First-principles data

compound, functional, remark, defect formation energy at the boundary minus that of the same defect in bulk CoSi2 [eV]
diffusion of the Si self-interstitial along the Σ9 (221)[1-10] symmetric tilt grain boundary in fluorite CoSi2, RPBE, "not checked against measurements; the defect's lowest form includes an antisite, and might come apart", -0.31